TiPdAl (P63/mmc) by PET-OMat-S (machine-learned potential) -> arithmetic mean of the Voigt and Reuss shear moduli 48.25 GPa, polycrystalline Young's modulus (Hill) 129.6 GPa, elastic stiffness c11 247.1 GPa, elastic stiffness c12 110.8 GPa, elastic stiffness c13 77.59 GPa, elastic stiffness c33 219.2 GPa
Ti4InSn (P-6m2, No. 187) by LDA -> near-Fermi-level density of states (DOS, window half-width ≈ 0.2 eV) 1.028 states/eV per atom
FeIr4Al3 (P4/mmm) by HSE -> elastic stiffness c13 183.8 GPa, elastic stiffness c33 390.4 GPa, elastic stiffness c44 150.9 GPa, highest spin magnetic moment among all atomic sites 3.719 μB, Poisson's ratio ν_H in the Hill approximation 0.298, speed of sound (longitudinal, polycrystalline) 5.407 km s⁻¹
Li2NaTaSe2S2 (Fmm2, No. 42) by PET-MAD-S 1.6 (machine-learned potential) -> enthalpy of formation -1.28 eV/atom